First-principles data

* orthorhombic BaSb2Xe5F22 (Fmmm, #69): DFT-r2SCAN atomic volume 19.3 Å³/atom
* monoclinic CaLuC4 (C2/m, #12): DFT-r2SCAN atomic volume 14.1 Å³/atom